First-principles data

Formula; Case; Method; Remark; Net Bader charge per area of the lower Nb [e/nm²]; Net Bader charge per area of the upper Rh [e/nm²]
interface between bcc niobium (110) and fcc rhodium (111); from bottom to top, interface supercell of 9:11 surface cells, strain no more than 0.3%, close-packed rows 5° off those of the crystal before; r2SCAN meta-GGA; an idealized interface; 5.9; -5.9